First-principles data

r²SCAN+rVV10 predicts that HCl on the fully Si–F terminated Si(111) surface (coverage 0.87 per nm², intact) (remark: not checked against measurements; an idealized termination) has a ΔE_ads (negative means binding) of -0.11 eV.

r²SCAN+rVV10 gives Zr(NMe2)4 adsorbed on amorphous SiO2 with 4.1 OH per nm² (coverage 0.69 per nm², intact) (remark: this method missed its lab check; one small patch, and a learned potential made the glass; the surface is metastable, as it has a lower form; at best metastable, as a reacted form is lower in r2SCAN+rVV10) a ΔE_ads (negative means binding) of -1.13 eV.

HSE06-D3//r²SCAN+rVV10 gives Sn(NMe2)4 adsorbed on hydroxylated monoclinic HfO2(-111), with 2.3 terminal OH, 2.3 bridging OH and 2.3 H2O per nm² (coverage 0.76 per nm², intact) (remark: not checked against measurements; at best metastable, as a reacted form is lower in r2SCAN+rVV10; a bond of the surface opens) a ΔE_ads (negative means binding) of -1.49 eV.

HSE06-D3//r²SCAN+rVV10 predicts that SiHCl3 adsorbate on a bare α-Al2O3(0001) slab (coverage 0.73 per nm², intact) (remark: not checked against measurements; at best metastable, as a reacted form is lower in r2SCAN+rVV10; a bond of the surface opens) has a ΔE_ads (negative means binding) of -1.55 eV.